Calculated properties

## hydrogen interstitial defect in a-In-W-O, In/W = 14/1, 156-atom supercell, sample 5, EF at the CBM, referenced to ½H2
DD-PBE0 results
remark: a learned potential made the glass; not checked against measurements
ΔEf of the most stable configuration among the sites, q = +1: -1.28 eV
formation energy of the charge -1 defect at its most stable site, with only hydrides counted in the -1 state: 0.73 eV
lowest formation energy over all sites for a hydroxyl next to two trapped electrons at charge -1: -0.10 eV

## a-In-Ga-Zn-O (In:Ga:Zn = 2:1:1) containing an H_i defect, 171-atom supercell, sample 6, EF at the CBM, referenced to ½H2
HISS results
remark: a learned potential made the glass; not checked against measurements
formation energy of the charge -1 defect at its most stable site, with only hydrides counted in the -1 state: 0.74 eV

## a-In-Ga-Zn-O (In:Ga:Zn = 2:2:1) containing an H_i defect, 168-atom supercell, sample 4, EF at the CBM, referenced to ½H2
hybrid DFT (HSE06) results
remark: a learned potential made the glass; not checked against measurements
formation energy of the charge -1 defect at its most stable site, with only hydrides counted in the -1 state: 0.39 eV

## a-In-Sn-Zn-O (In:Sn:Zn = 1:1:1) containing an H_i defect, 150-atom supercell, sample 2, EF at the CBM, referenced to ½H2
DD-PBE0 results
remark: a learned potential made the glass; not checked against measurements; includes a lasting rearrangement of the glass
lowest formation energy over all sites for a hydroxyl next to two trapped electrons at charge -1: -0.48 eV

## hydrogen interstitial defect in a-In-Si-O, In/Si = 14/1, 152-atom supercell, sample 3, EF at the CBM, referenced to ½H2
HSE06 (relaxed in HSE06) results
remark: a learned potential made the glass; not checked against measurements; the trap may ionise in a larger cell; includes a lasting rearrangement of the glass
lowest formation energy over all sites for a hydroxyl next to two trapped electrons at charge -1: 0.16 eV

## a-In-Ga-Zn-O (In:Ga:Zn = 1:3:2) containing an H_i defect, 168-atom supercell, sample 2, EF at the CBM, referenced to ½H2
DD-PBE0 results
remark: a learned potential made the glass; not checked against measurements; includes a lasting rearrangement of the glass
lowest formation energy over all sites for a hydroxyl next to two trapped electrons at charge -1: -0.24 eV

## hydrogen interstitial defect in a-In-Ge-O, In/Ge = 5/1, 155-atom supercell, sample 2, EF at the CBM, referenced to ½H2
hybrid DFT (HSE06) results
remark: a learned potential made the glass; not checked against measurements
formation energy of the charge -1 defect at its most stable site, with only hydrides counted in the -1 state: 1.17 eV

## interstitial H in amorphous In-Sn-Zn oxide (In:Sn:Zn = 3:1:2), 145-atom sample no. 6, Fermi level at the conduction band minimum, against ½H2
HSE06 (relaxed in HSE06) results
remark: a learned potential made the glass; not checked against measurements; includes a lasting rearrangement of the glass
lowest formation energy over all sites for a hydroxyl next to two trapped electrons at charge -1: 0.50 eV

## a-In-Ga-Zn-O (In:Ga:Zn = 4:2:3) containing an H_i defect, 168-atom supercell, sample 2, EF at the CBM, referenced to ½H2
HSE06 (relaxed in HSE06) results
remark: a learned potential made the glass; not checked against measurements; includes a lasting rearrangement of the glass
lowest formation energy over all sites for a hydroxyl next to two trapped electrons at charge -1: 0.27 eV

## a-In-Ga-Mg-O (In:Ga:Mg = 1:1:1) containing an H_i defect, 154-atom supercell, sample 4, EF at the CBM, referenced to ½H2
DFT (r2SCAN) results
remark: a learned potential made the glass; not checked against measurements
ΔEf of the most stable configuration among the sites, q = +1: -0.95 eV
formation energy of the charge -1 defect at its most stable site, with only hydrides counted in the -1 state: 0.54 eV
lowest formation energy over all sites for a hydroxyl next to two trapped electrons at charge -1: -0.10 eV

## hydrogen interstitial (H_i) in amorphous SnO2, 156-atom supercell, sample 2, EF at the CBM, referenced to ½H2
HSE06 (relaxed in HSE06) results
remark: a learned potential made the glass; not checked against measurements
ΔEf of the most stable configuration among the sites, q = +1: -1.92 eV
formation energy of the charge -1 defect at its most stable site, with only hydrides counted in the -1 state: 0.63 eV

## a-In-Al-Zn-O (In:Al:Zn = 3:1:2) containing an H_i defect, 154-atom supercell, sample 2, EF at the CBM, referenced to ½H2
hybrid DFT (HSE06) results
remark: a learned potential made the glass; not checked against measurements
ΔEf of the most stable configuration among the sites, q = +1: -1.25 eV
formation energy of the charge -1 defect at its most stable site, with only hydrides counted in the -1 state: 0.62 eV

## interstitial H in amorphous In-Sn-Zn oxide (In:Sn:Zn = 4:1:1), 150-atom sample no. 2, Fermi level at the conduction band minimum, against ½H2
HISS results
remark: a learned potential made the glass; not checked against measurements; includes a lasting rearrangement of the glass
lowest formation energy over all sites for a hydroxyl next to two trapped electrons at charge -1: 0.15 eV